PET-MAD-S 1.6 (machine-learned potential) gives HgCaBaAs2 (Cmc21) a ΔEf of -1.08 eV atom⁻¹. r²SCAN predicts that CoPt3Ge4 (Pm) has a ΔEf of -0.39 eV atom⁻¹. r²SCAN+D3(BJ)-ATM gives C18H12IN3O3 (P-1) a ΔEf of -0.12 eV atom⁻¹. r²SCAN gives In4NP2As (P3m1) a ΔEf of -0.16 eV atom⁻¹. GGA-PBEsol predicts that TiNb3Ga4 (Pmm2) has a ΔEf of -0.41 eV atom⁻¹. GGA-PBEsol predicts that Zr3Co2PdAl3 (P-62m) has a ΔEf of -0.66 eV atom⁻¹. PET-OMat-S (machine-learned potential) gives Zn4Cu4ScYSr2 (C2/m) a ΔEf of -0.25 eV atom⁻¹. OFR2 predicts that KScIn2Br6 (R3) (remark: doubtful: it includes the strain energy of another functional's geometry) has a ΔEf of -1.51 eV atom⁻¹.